DFT results

1. orthorhombic Mg2Cd2TeSe3 (Fmm2): DFT-PBEsol energy relative to the C2 order 0.343 meV/atom
2. tetragonal Li2PbSnS2Se2 (P-42m), ordering with P2 symmetry, 67% of pairs unlike: DFT-HSE06 energy relative to the C2 order 10.63 meV/atom
3. triclinic ordered HfTe0.25Se0.75 (P1): MS-B86bl (remark: doubtful: it includes the strain energy of another functional's geometry) energy relative to the C2 order -7.147 meV/atom
4. triclinic Ag2HgSnS2Se2 (P1), ordering with P1 symmetry, 67% of pairs unlike: MACE-MPA-0 (machine-learned potential) energy relative to the C2 order 23.91 meV/atom
5. orthorhombic Mg2Sn2PAs3 (Amm2): DFT-r2SCAN energy relative to the C2 order 67.12 meV/atom
6. Y3Sc3C2 (C2/m), C2/m order with 50% unlike pairs: DFT (LDA) (remark: doubtful: it includes the strain energy of another functional's geometry) energy relative to the C2 order 2.075 meV/atom
7. triclinic KAlSeS (P1): DFT-HSE06 energy relative to the C2 order -1.390 meV/atom
8. monoclinic Be2Si2P3As (Pm), ordering with P1 symmetry, 50% of pairs unlike: optB86b-vdW (remark: doubtful: it includes the strain energy of another functional's geometry) energy relative to the C2 order 72.65 meV/atom